At the r2SCAN and r2SCAN+rVV10 level, TlScSe2 (R-3m) shows a high-frequency dielectric constant ε_∞ of 8.95, an ε_ion of 16.8, a refractive index of 2.99, a birefringence δ of 0.177, an electronic zero-frequency reflectivity R(0) of 0.249 and an electronic part of the polarisability (α_el) of 17.8 Å³ per formula unit. According to HSE06, LiGaSi2O6 (C2/c) has a high-frequency dielectric constant ε_∞ of 2.86, a refractive index of 1.69, a birefringence δ of 0.013, an electronic zero-frequency reflectivity R(0) of 0.066 and an electronic part of the polarisability (α_el) of 9.27 Å³ per formula unit. According to r2SCAN and HSE06, post-perovskite CaRuO₃ has a high-frequency dielectric constant ε_∞ of 6.31, an ε_ion of 11.0, a refractive index of 2.51, a birefringence δ of 0.626, an electronic zero-frequency reflectivity R(0) of 0.185 and an electronic part of the polarisability (α_el) of 8.51 Å³ per formula unit. At the r2SCAN and r2SCAN+rVV10 level, Ca₃Sb₂ (P3̄m1, no. 164) shows a high-frequency dielectric constant ε_∞ of 7.85, an ε_ion of 6.72, a refractive index of 2.80, a birefringence δ of 0.109, an electronic zero-frequency reflectivity R(0) of 0.225 and an electronic part of the polarisability (α_el) of 27.7 Å³ per formula unit. According to r2SCAN, Bi₂MgPtO₆ (P2₁/c, no. 14) has a high-frequency dielectric constant ε_∞ of 6.55, an ε_ion of 20.4, a refractive index of 2.56, a birefringence δ of 0.289, an electronic zero-frequency reflectivity R(0) of 0.192 and an electronic part of the polarisability (α_el) of 19.5 Å³ per formula unit. At the r2SCAN and r2SCAN+rVV10 level, ThNI (P4/nmm) shows a high-frequency dielectric constant ε_∞ of 5.70, an ε_ion of 11.0, a refractive index of 2.39, a birefringence δ of 0.256, an electronic zero-frequency reflectivity R(0) of 0.168 and an electronic part of the polarisability (α_el) of 11.4 Å³ per formula unit. At the HSE06 level, Cs₂O₂ (Immm, no. 71) shows a high-frequency dielectric constant ε_∞ of 2.84, a refractive index of 1.69, a birefringence δ of 0.027, an electronic zero-frequency reflectivity R(0) of 0.065 and an electronic part of the polarisability (α_el) of 9.24 Å³ per formula unit. At the r2SCAN+U and HSE06 level, CuCoAs₂O₇ (P1, no. 1) shows a high-frequency dielectric constant ε_∞ of 3.54, an ε_ion of 7.38, a refractive index of 1.88, a birefringence δ of 0.061, an electronic zero-frequency reflectivity R(0) of 0.093 and an electronic part of the polarisability (α_el) of 14.4 Å³ per formula unit. At the r2SCAN+U and HSE06 level, CrSbO₄ (Cmmm, no. 65) shows a high-frequency dielectric constant ε_∞ of 4.40, an ε_ion of 5.96, a refractive index of 2.10, a birefringence δ of 0.170, an electronic zero-frequency reflectivity R(0) of 0.126 and an electronic part of the polarisability (α_el) of 8.22 Å³ per formula unit. At the r2SCAN and r2SCAN+rVV10 level, SrSn₃Se₄ (Pm, no. 6) shows a high-frequency dielectric constant ε_∞ of 13.3, an ε_ion of 21.8, a refractive index of 3.65, a birefringence δ of 0.507, an electronic zero-frequency reflectivity R(0) of 0.325 and an electronic part of the polarisability (α_el) of 42.6 Å³ per formula unit. At the r2SCAN and r2SCAN+rVV10 level, γ-zirconium phosphate (Zr(H₂PO₄)(PO₄)·2H₂O) shows a high-frequency dielectric constant ε_∞ of 2.50, an ε_ion of 4.65, a refractive index of 1.58, a birefringence δ of 0.061, an electronic zero-frequency reflectivity R(0) of 0.051 and an electronic part of the polarisability (α_el) of 17.0 Å³ per formula unit. According to r2SCAN, CaGeO₃ wollastonite has a high-frequency dielectric constant ε_∞ of 2.95, an ε_ion of 4.72, a refractive index of 1.72, a birefringence δ of 0.025, an electronic zero-frequency reflectivity R(0) of 0.070 and an electronic part of the polarisability (α_el) of 6.81 Å³ per formula unit. At the HSE06 level, Cu₂CdO₄ (I4₁/amd, no. 141) shows a high-frequency dielectric constant ε_∞ of 5.53, a refractive index of 2.35, a birefringence δ of 0.765, an electronic zero-frequency reflectivity R(0) of 0.162 and an electronic part of the polarisability (α_el) of 12.3 Å³ per formula unit. According to HSE06, K₂NaAlP₂ (Ibam, no. 72) has a high-frequency dielectric constant ε_∞ of 5.13, a refractive index of 2.26, a birefringence δ of 0.240, an electronic zero-frequency reflectivity R(0) of 0.150 and an electronic part of the polarisability (α_el) of 20.5 Å³ per formula unit. According to HSE06, RbP₄N₇ (Pnma, no. 62) has a high-frequency dielectric constant ε_∞ of 3.81, a refractive index of 1.95, a birefringence δ of 0.018, an electronic zero-frequency reflectivity R(0) of 0.104 and an electronic part of the polarisability (α_el) of 16.6 Å³ per formula unit. At the HSE06 level, Sr5ZrTi4O15 (R-3m) shows a high-frequency dielectric constant ε_∞ of 4.82, a refractive index of 2.20, a birefringence δ of 0.001, an electronic zero-frequency reflectivity R(0) of 0.140 and an electronic part of the polarisability (α_el) of 41.4 Å³ per formula unit. At the HSE06 level, C13H9MnNO5 (Imma) shows a high-frequency dielectric constant ε_∞ of 2.71, a refractive index of 1.65, a birefringence δ of 0.154, an electronic zero-frequency reflectivity R(0) of 0.060 and an electronic part of the polarisability (α_el) of 28.0 Å³ per formula unit. At the r2SCAN level, Mg₂SeS (P4̄m2, no. 115) shows a high-frequency dielectric constant ε_∞ of 4.01, an ε_ion of 2.49, a refractive index of 2.00, a birefringence δ of 0.001, an electronic zero-frequency reflectivity R(0) of 0.111 and an electronic part of the polarisability (α_el) of 11.7 Å³ per formula unit. At the HSE06 level, α-OsP₄ shows a high-frequency dielectric constant ε_∞ of 13.4, a refractive index of 3.66, a birefringence δ of 0.112, an electronic zero-frequency reflectivity R(0) of 0.326 and an electronic part of the polarisability (α_el) of 14.9 Å³ per formula unit. According to r2SCAN, DyWO₄Br (P1̄, no. 2) has a high-frequency dielectric constant ε_∞ of 3.62, an ε_ion of 5.86, a refractive index of 1.90, a birefringence δ of 0.093, an electronic zero-frequency reflectivity R(0) of 0.097 and an electronic part of the polarisability (α_el) of 13.9 Å³ per formula unit. At the HSE06 level, K3PdHS2O6Cl2 (Cmc21) shows a high-frequency dielectric constant ε_∞ of 2.62, a refractive index of 1.62, a birefringence δ of 0.118, an electronic zero-frequency reflectivity R(0) of 0.056 and an electronic part of the polarisability (α_el) of 23.1 Å³ per formula unit. According to r2SCAN, Ca₄BiAsO (I4mm, no. 107) has a high-frequency dielectric constant ε_∞ of 7.69, an ε_ion of 10.9, a refractive index of 2.77, a birefringence δ of 0.093, an electronic zero-frequency reflectivity R(0) of 0.221 and an electronic part of the polarisability (α_el) of 28.7 Å³ per formula unit. At the r2SCAN+U and HSE06 level, Ca₂AlCrO₅ (Ima2, no. 46) shows a high-frequency dielectric constant ε_∞ of 3.56, an ε_ion of 8.60, a refractive index of 1.89, a birefringence δ of 0.084, an electronic zero-frequency reflectivity R(0) of 0.094 and an electronic part of the polarisability (α_el) of 11.6 Å³ per formula unit. According to HSE06, B1 PbTe has a high-frequency dielectric constant ε_∞ of 22.1, a refractive index of 4.70, a birefringence δ of 0.000, an electronic zero-frequency reflectivity R(0) of 0.421 and an electronic part of the polarisability (α_el) of 14.3 Å³ per formula unit. Measurements on PbTe (Fm-3m) find an electronic permittivity of 32.8 (NaCl type, 300 K) and a refractive index of 5.5 (infrared, over 3.5-40 um).